Simulation summary

Formula & Symmetry & Functional & Result \\
\hline
Li3Ca2TaSe6 & C2/m & DFT-r2SCAN & formation enthalpy -1.53 eV/atom \\
C$_{11}$H$_6$ClMnO$_4$S & P$\bar{1}$ & r²SCAN+rVV10 & elastic constant C$_{45}$ -0.2 GPa; elastic constant C$_{46}$ 1.2 GPa; elastic constant C$_{56}$ 1.3 GPa \\
Cs$_2$CaMgBi$_2$ & P$\bar{4}$m2 & r²SCAN+rVV10 & V$_{zz}$(Cs) -1.44 ×10²¹ V/m²; EFG asymmetry parameter η at the Cs site 0.13; magnitude of e²qQ/h at the Cs site 0.119 MHz; highest ν$_{NQR}$(Cs) 0.026 MHz; V$_{zz}$(Ca) 0.83 ×10²¹ V/m²; EFG asymmetry parameter η at the Ca site 0.00 \\
Ca$_2$BN$_2$ & I4/mmm & DFT-r2SCAN & spectral position of the reflectivity minimum 420 nm; R at the reflectance dip 4 % \\
LiAuO2 & I4122 & r²SCAN shifted to the HSE06 gap & real part of the refractive index at 589 nm with the electric field perpendicular to c 2.32; n$_c$(589 nm) 2.68 \\
Y$_5$Pt$_2$Ag & I4/mcm & DFT-r2SCAN & number of 4d electrons per yttrium atom in filled states 2.0; occupied Y 4d band center relative to the Fermi level -2.00 eV; number of 5d electrons per platinum atom in filled states 8.9; occupied Pt 5d band center relative to the Fermi level -3.82 eV; number of 4d electrons per silver atom in filled states 9.7; occupied Ag 4d band center relative to the Fermi level -5.07 eV \\
Sr$_2$AsH & P2$_1$/c & r²SCAN+rVV10 & B/G ratio 1.56; longitudinal sound velocity 4.16 km s⁻¹; transverse sound velocity 2.45 km s⁻¹; Debye-averaged speed of sound 2.71 km s⁻¹; Debye temperature T$_D$ 273 K; minimum lattice thermal conductivity κ$_{min}$ 0.58 W/mK \\
SrNi$_2$AsP & I4mm & DFT-r2SCAN & V$_{zz}$(Sr) -0.98 ×10²¹ V/m²; EFG asymmetry parameter η at the Sr site 0.00; magnitude of e²qQ/h at the Sr site 7.26 MHz; highest ν$_{NQR}$(Sr) 1.21 MHz; V$_{zz}$(Ni) 1.51 ×10²¹ V/m²; EFG asymmetry parameter η at the Ni site 0.09 \\